First-principles data

ZnCdAu2 [P4/mmm] (Cmmm starting structure) was studied in vdW-DF3-opt2 (remark: doubtful: it includes the strain energy of another functional's geometry), where its energy relative to the P4/mmm structure equals 46.43 meV/atom.
Within LAK, CoNi [R-3m] (remark: doubtful: it includes the strain energy of another functional's geometry) is found to have an energy relative to the P4/mmm structure of 39.95 meV/atom.
BiLi [Pm-3m] was studied in LDA (remark: doubtful), where its energy relative to the P4/mmm structure equals 6.66 meV/atom.
Within LDA, SnAu [R-3m] (remark: doubtful: it includes the strain energy of another functional's geometry) is found to have an energy relative to the P4/mmm structure of -114.2 meV/atom.
FePt [Pm-3m] was studied in PET-OMat-S (machine-learned potential) (remark: not the ground state), where its energy relative to the P4/mmm structure equals 175.8 meV/atom.
Within MS2, CoCr [P-6m2] (remark: doubtful: it includes the strain energy of another functional's geometry) is found to have an energy relative to the P4/mmm structure of 142.3 meV/atom.
Within r2SCAN, TiSnBa2O6 [P4/mmm] (initial symmetry Pmm2) is found to have an energy relative to the P4/mmm structure of 0.00 meV/atom.
Y2ZnIn [Fm-3m] was studied in PET-MAD-S 1.6 (machine-learned potential), where its energy relative to the P4/mmm structure equals 7.78 meV/atom.
FeMoV6 [Cmmm] was studied in LDA (remark: doubtful: it includes the strain energy of another functional's geometry), where its energy relative to the P4/mmm structure equals -3.07 meV/atom.
Within AM05, BaSrCo2O6 [P-6m2] (remark: doubtful: it includes the strain energy of another functional's geometry) is found to have an energy relative to the P4/mmm structure of -156.9 meV/atom.
Within vdW-DF-cx, Pt5Mo3 [Pbam] (remark: doubtful: it includes the strain energy of another functional's geometry) is found to have an energy relative to the P4/mmm structure of 95.46 meV/atom.
RuAg [Pm-3m] was studied in RPA@r2SCAN (remark: doubtful: it includes the strain energy of another functional's geometry), where its energy relative to the P4/mmm structure equals 210.8 meV/atom.
Within RPA@PBEsol, AuFe [R-3m] (remark: doubtful: it includes the strain energy of another functional's geometry) is found to have an energy relative to the P4/mmm structure of 78.13 meV/atom.
AlHgZr2 [Amm2] was studied in RPA@r2SCAN, where its energy relative to the P4/mmm structure equals 54.23 meV/atom.
Sn2PbCaO6 [Fm-3m] was studied in r2SCAN+rVV10 (remark: doubtful: it includes the strain energy of another functional's geometry), where its energy relative to the P4/mmm structure equals 4.22 meV/atom.
Zn2CuRu [R-3m] was studied in TPSS (remark: doubtful: it includes the strain energy of another functional's geometry), where its energy relative to the P4/mmm structure equals 121.0 meV/atom.